Simulation summary

Q: What does SevenNet-0 (machine-learned potential) give for Ag2Ga2SSe3 [C2] (+1.6% biaxial strain in the (001) plane, other dimensions held)?
A: The lowest zone-centre optic mode frequency (negative when imaginary) is 36.42 cm⁻¹.

Q: What does PET-MAD-S 1.6 (machine-learned potential) give for In1 Ru1 Zr2 [P4/mmm]?
A: The lowest zone-centre optic mode frequency (negative when imaginary) is 73.21 cm⁻¹.

Q: What does DFT-PBEsol give for Bi2 Eu1 Na3 S6 [C2/m]?
A: The lowest zone-centre optic mode frequency (negative when imaginary) is 56.46 cm⁻¹.

Q: What does r2SCAN+D3(BJ) give for Ga2 S1 Se2 [Cm] ((100) biaxial strain, ε = -4.5%)?
A: The lowest zone-centre optic mode frequency (negative when imaginary) is 34.47 cm⁻¹.

Task: estimate the PET-OMat-S (machine-learned potential) result for TiCdGa2 [P4/mmm].
Answer: lowest zone-centre optic mode frequency (negative when imaginary) 102.3 cm⁻¹

Q: What does PET-MAD-S 1.6 (machine-learned potential) give for Hf1 Ni2 Si2 [I4/mmm] (at a pressure of 5 GPa)?
A: The lowest zone-centre optic mode frequency (negative when imaginary) is 155.5 cm⁻¹.

Task: estimate the PET-MAD-S 1.6 (machine-learned potential) result for O1 Zn1 [P6₃mc] ((11-20) biaxial strain, ε = -1%).
Answer: lowest zone-centre optic mode frequency (negative when imaginary) 29.07 cm⁻¹

Task: estimate the SevenNet-0 (machine-learned potential) result for Sr2RuTlO6 [Fm-3m] (remark: not the ground state).
Answer: lowest zone-centre optic mode frequency (negative when imaginary) -208.2 cm⁻¹

Q: What does DFT-r2SCAN give for Sn4Se3Te [R-3m] (+1.5% biaxial strain in the (0001) plane)?
A: The lowest zone-centre optic mode frequency (negative when imaginary) is -66.04 cm⁻¹.

Q: What does PET-OMAD-S (machine-learned potential) give for Ag1 Au1 Hg1 Se1 Si1 Te3 [P1]?
A: The lowest zone-centre optic mode frequency (negative when imaginary) is 20.94 cm⁻¹.

Task: estimate the DFT-PBEsol result for O2 Sr1 V1 [R-3m] (using the CaVO₂ cell parameters).
Answer: lowest zone-centre optic mode frequency (negative when imaginary) 200.8 cm⁻¹

Task: estimate the DFT-r2SCAN result for Br6 Ge1 Rb1 Sb1 [P312] (+1% uniaxial strain parallel to [0001]).
Answer: lowest zone-centre optic mode frequency (negative when imaginary) -62.11 cm⁻¹, mean electronic dielectric constant ε∞ 3.778, n_avg (long-wavelength limit, mean over directions) 1.944 and birefringence Δn (ne − no) -0.303

In experiments on KHF2 (I4/mcm), the refractive index is 1.352 (at 589 nm, middle principal value).
Task: estimate the DFT-PBEsol result for α-KHF2 [I4/mcm].
Answer: lowest zone-centre optic mode frequency (negative when imaginary) 102.8 cm⁻¹, mean electronic dielectric constant ε∞ 1.940, n_avg (long-wavelength limit, mean over directions) 1.393 and birefringence Δn (ne − no) -0.023

Task: estimate the DFT-r2SCAN result for AgCu2AsTe4 [I-42m] (+1.6% biaxial strain in the (001) plane).
Answer: lowest zone-centre optic mode frequency (negative when imaginary) 34.59 cm⁻¹

Task: estimate the DFT-PBEsol result for Co3 Ni2 Ru1 [P3m1].
Answer: lowest zone-centre optic mode frequency (negative when imaginary) 83.00 cm⁻¹

Task: estimate the PET-OMat-S (machine-learned potential) result for ordered Mg₀.₇₅Hg₀.₂₅Te [P-43m] (+1.5% uniaxial strain parallel to [001]).
Answer: lowest zone-centre optic mode frequency (negative when imaginary) 30.21 cm⁻¹

Task: estimate the GFN1-xTB (tight binding) result for Ge7 Pb1 [I-42m].
Answer: lowest zone-centre optic mode frequency (negative when imaginary) 46.25 cm⁻¹

Q: What does rVV10 give for Sc3BiSeTe5 [Cm] (+1% biaxial strain in the (100) plane)?
A: The lowest zone-centre optic mode frequency (negative when imaginary) is 41.17 cm⁻¹.

Task: estimate the MACE-MPA-0 (machine-learned potential) result for Au2 Nb3 [I4/mmm] ((001) biaxial strain, ε = -2.4%).
Answer: lowest zone-centre optic mode frequency (negative when imaginary) 90.86 cm⁻¹

Q: What does DFT-PBEsol give for Ga1 Sb1 Sn1 [P-3m1] (+3% uniaxial strain parallel to [1-100])?
A: The lowest zone-centre optic mode frequency (negative when imaginary) is 28.62 cm⁻¹.

Q: What does PET-OMat-S+D3(BJ) (machine-learned potential) give for Cs1 P1 Sr1 [P4/nmm]?
A: The lowest zone-centre optic mode frequency (negative when imaginary) is 37.18 cm⁻¹, the average lattice thermal conductivity at 300 K is 1.139 W/m·K, the κL perpendicular to c at 300 K is 1.385 W/m·K, the κph ∥ c at 300 K is 0.649 W/m·K and the average lattice thermal conductivity of the isotopically pure crystal at 300 K is 1.141 W/m·K.

Q: What does DFT-PBEsol give for Si2C3 [I-4m2] (at 10 GPa)?
A: The lowest zone-centre optic mode frequency (negative when imaginary) is 232.2 cm⁻¹, the average lattice thermal conductivity at 300 K is 126.2 W/m·K, the κL perpendicular to c at 300 K is 136.3 W/m·K and the average lattice thermal conductivity of the isotopically pure crystal at 300 K is 135.9 W/m·K.

Q: What does PET-OMat-S (machine-learned potential) give for Al1 Cu1 Pd1 Zn1 [P4mm]?
A: The lowest zone-centre optic mode frequency (negative when imaginary) is 112.9 cm⁻¹.

Q: What does DFT-r2SCAN give for La1 Pt2 Sb2 Sr1 [P-3m1]?
A: The lowest zone-centre optic mode frequency (negative when imaginary) is 38.90 cm⁻¹.

Task: estimate the DFT-PBEsol result for Ba1 Cd1 O2 [R-3m].
Answer: lowest zone-centre optic mode frequency (negative when imaginary) 72.84 cm⁻¹, mean electronic dielectric constant ε∞ 5.306, n_avg (long-wavelength limit, mean over directions) 2.303 and birefringence Δn (ne − no) -0.099

Task: estimate the PET-OMAD-S (machine-learned potential) result for Hf2W3VC6 [P3m1].
Answer: lowest zone-centre optic mode frequency (negative when imaginary) 65.57 cm⁻¹

Task: estimate the rVV10 result for S5 Se1 W2 Zr1 [Cm] (at a pressure of 1.5 GPa).
Answer: lowest zone-centre optic mode frequency (negative when imaginary) 48.75 cm⁻¹

Task: estimate the DFT-PBEsol result for CaCo2O6 [P-31m].
Answer: lowest zone-centre optic mode frequency (negative when imaginary) 178.2 cm⁻¹

Task: estimate the rVV10 result for BiSbTe5 [Cm] (-3% uniaxial strain along [010]).
Answer: lowest zone-centre optic mode frequency (negative when imaginary) 33.42 cm⁻¹

Q: What does DFT-PBEsol give for Ag1 Sn1 Sr1 [Imm2]?
A: The lowest zone-centre optic mode frequency (negative when imaginary) is 51.06 cm⁻¹, the λe-ph is 0.330 and the conduction-electron mean free path at 300 K is 8.904 nm.

Task: estimate the DFT-r2SCAN result for Ag1 F6 K1 Pb1 [P312].
Answer: lowest zone-centre optic mode frequency (negative when imaginary) 18.77 cm⁻¹, mean electronic dielectric constant ε∞ 2.220 and n_avg (long-wavelength limit, mean over directions) 1.490

Task: estimate the DFT-HSE06 result for Mg6Ir2Rh [P-3m1].
Answer: lowest zone-centre optic mode frequency (negative when imaginary) 69.75 cm⁻¹